At the LDA level, C$_2$MoTaV [R3m] shows a density of states within about 0.2 eV of the Fermi level of 0.626 states/eV per atom.

According to PBEsol+SOC, PtCu [P-6m2] (remark: doubtful) has a density of states within about 0.2 eV of the Fermi level of 0.445 states/eV per atom.

At the r²SCAN level, CsCl-type LaTl [Pm-3m] shows a density of states within about 0.2 eV of the Fermi level of 0.750 states/eV per atom and a mean Fermi velocity of 3.122 10⁵ m/s.

At the revPBE+D3(BJ) level, hcp Zn [P63/mmc] shows a density of states within about 0.2 eV of the Fermi level of 0.194 states/eV per atom, a Drude plasma energy (mean over directions) of 9.243 eV, a Drude plasma energy (in the basal plane) of 8.568 eV, a Drude plasma energy (along c) of 10.46 eV, a resistivity times mean free path, ρλ (mean over directions) of 9.108 10⁻¹⁶ Ω m² and a resistivity times mean free path, ρλ (in the basal plane) of 10.15 10⁻¹⁶ Ω m². Measurements on it find a plasma energy of 10 eV.